First-principles data

Formula  Space group  Theory  Bulk modulus K [GPa]
MgB2F8  No. 12  rVV10  22